First-principles data

Compound & Case & Functional & Remark & ¹⁷O C_Q [MHz] \\
\hline
amorphous InGaZnO4 of low density (5.24 g/cm³) & O atom (bonded to 1 In, 1 Ga and 1 Zn; 3.79 Å from the defect) at an O vacancy holding one H (charge -1; as H on metal; the missing O was bonded to 2 In and 2 Zn; nearest metals Zn at 2.1 Å, In at 2.2 Å, In at 2.3 Å, Zn at 2.3 Å and Ga at 3.4 Å) & HSE06 on r²SCAN geometries & such values missed their lab check; a learned potential made the glass; it may ionize in a larger cell; metals trap two of the electrons, and in HSE06 such forms are almost never as stable as charge +1 & 5.05 \\